compound	space group	theory	alloy formation enthalpy from the P4/mmm parent compounds Ti₃Cu and Ti₃Ni [meV atom⁻¹]
Ti6CuNi	P4/mmm	PET-OMat-S (machine-learned potential)	13.07